DFT results

At the r2SCAN+SOC level, a substitutional W impurity at the Ta site in hexagonal TaNb4N5 (P-6m2) (1 in 4) shows an average DOS within approximately ±0.4 eV of the Fermi level of 0.076 states/eV per atom. According to GGA-PBE, the WZ indium monophosphide (10-10) surface (14.6 Å film) has an electron affinity χ of 4.31 eV. As measured, InP (cubic, F-43m) has an electron affinity of 4.38 eV. According to GGA-PBE, the orthorhombic IrCoNiCu (110) surface (Pmm2) (6.4 Å film) has a surface energy per unit area of 1.88 J m-2. According to PBE+D3(BJ), Ga4TeSSe2 (P3m1) has a volume per atom of 25.0 Å³ per atom. According to PBE+D3(BJ), a sheet of InS (P-6m2) (3 layers) has an ionization energy of 5.97 eV. According to r²SCAN, Cd substituting for Ga in chalcopyrite LiGaTe2 (I-42d) (1 in 10) has a unit-cell edge length a of 6.378 Å, a c lattice constant of 11.90 Å, an avg. dopant–NN distance (4 neighbors) of 2.814 Å and a change in cell volume per atom of 0.725 %. According to DFT-LDA, SnGeS2Se2 (C2/m) has a Hill-averaged shear modulus GH of 22.82 GPa, a Young's modulus (Voigt–Reuss–Hill average) of 57.39 GPa and a Poisson's ratio (Voigt–Reuss–Hill average) of 0.258. According to DFT-LDA, the γ′-Cu3Al (100) surface (8.5 Å film) has an electron work function of 4.91 eV.